According to r2SCAN, Mg_Ir at the ISF on the (111) plane in iridium (Fm3̄m) (remark: this method missed its lab check) has a change in the fault energy per 1% of sites (estimated for a dilute random solution) of -25.0 mJ/m².
At the ωB97X-D3(BJ) level, the gas-phase reaction MoO2Br2 + SiH3NHSiH3 → MoO2(N(SiH3)2)Br + HBr (second reactant: a molecular model of an imide bridge; surface modeled: silicon nitride) shows a Mo-Br distance (reacting bond in the first reactant) of 2.38 Å, a Mo-Br Mayer bond order (reacting bond in the first reactant) of 1.03, a Hirshfeld charge on the Mo in the first reactant of 0.83 e, a H-N distance (reacting bond in the second reactant) of 1.01 Å and a H-N Mayer bond order (reacting bond in the second reactant) of 0.91.
According to r2SCAN+rVV10, bis(cyclopentadienyl)ruthenium adsorbed on a full inhibitor layer of butylphosphonic acid (bound by BuPO3H2 → PC4H10O3* + ½ H2; 5.4 per nm²) on pristine Cu(111) (surface cell area 1.48 nm²) (remark: not checked against measurements) has a molecular adsorption energy (negative if bound) of -0.45 eV.
According to r2SCAN molecular dynamics, one impact of a neutral 5 eV Ar atom on graphite (0001) (approach at 45° from perpendicular, extrapolated incoming path passing two first-layer C atoms at 1.26 and 0.43 Å, target temperature 0 K) (remark: the total energy wasn't well conserved; one trajectory, not a mean) has a greatest recoil energy of any of the slab's C atoms of 0.43 eV.
At the HSE06 level, Mg on Si's site next to interstitial H in β-Si3N4 (P63/m) (charge 0, spin 1/2, about Cs symmetry) shows a net spin on all the H atoms of 0.00 electrons, a net spin on all the Mg atoms of 0.00 electrons, a net spin on all the N atoms of 1.00 electrons and a net spin on all the Si atoms of 0.01 electrons.
According to r2SCAN+rVV10, a free-standing (100) film of 8 cation layers cut from rock salt (Fm-3m) MgO (2×2 cell, with 1 × (3 O replaced by 2 N) on each face per 35 Å² cell) (remark: not checked against measurements; the k-mesh can miss a band edge) has an ionisation energy (mean of both faces) of 5.16 eV, an electron affinity (mean of both faces) of 3.96 eV and a calculated band gap (counting any surface states) of 1.20 eV.
According to RPBE//r2SCAN+rVV10, the etch step (*C)3SiF + H(g) → (*C)2SiHF + *C• (H• breaking the Si-C back bond, from the Si side) on 4H-SiC(0001):F (1 F per top Si) (cell area 0.98 nm²) (remark: not checked against measurements; on the hexagonally stacked one of this polytype's two terraces) has an adsorption energy before reaction (negative if bound) of 0.03 eV and a reaction energy (from the separated reactants to the product) of 1.16 eV.
At the rev-vdW-DF2 level, the reaction Ir(EtCp)* → Ir* + (EtCp)* on Al/Ir-terminated IrAl(110) (remark: this method missed its lab check; the barrier may be too low, as DFT didn't follow the whole path; a much lower path may exist; DFT didn't follow the whole path) shows an activation barrier from the adsorbed reactant of 2.22 eV.
According to harmonic transition-state theory on optB88-vdW//rev-vdW-DF2, the reaction Ru(C2H4)* → Ru* + C2H4* on Ru(10-15) (remark: the same calculation in rev-vdW-DF2 missed its lab check on barriers; no saddle was found on the path) has a log10 of the forward rate constant in s⁻¹ (200 °C) of 11.4, a log10 of the forward rate constant in s⁻¹ (300 °C) of 11.8, a log10 of the forward rate constant in s⁻¹ (400 °C) of 12.1 and a log10 of the backward rate constant in s⁻¹ (300 °C, per site at unit coverages) of 11.0.
According to ωB97M-V/SMD//B3LYP-D4 with 12 explicit outer waters, the solution-phase equilibrium [Ce(SO₄)₂(H₂O)₆]⁻ ⇄ [Ce(SO₄)₂(OH)(H₂O)₅]²⁻ + H⁺ (solvent: water) (ligand, in any protonation state: sulfate) (remark: this method missed its lab check; the method's mean absolute error on like measurements is 1.6 log units) has a pKa at 25 °C of 12.6 and a standard Gibbs energy of reaction at 25 °C of 72.1 kJ/mol.
At the r2SCAN with semicore states level, a Ga atom (bonded to 4 O at 1.85 to 1.87 Å) in amorphous Ga2O3 (defect-free, quenched sample 4) (remark: such values missed their lab check; a learned potential made the glass) shows a quadrupole coupling C_Q of ⁷¹Ga of -20.9 MHz.
At the HSE06 on r2SCAN geometries level, an O atom (bonded to 2 In and 1 Ga at 1.82 to 2.13 Å) in amorphous InGaZnO_x (In/Ga/Zn molar ratio 5/1/3) (quenched sample no. 4, free of defects) (remark: such values missed their lab check; a learned potential made the glass) shows a quadrupole coupling C_Q of ¹⁷O of 5.75 MHz.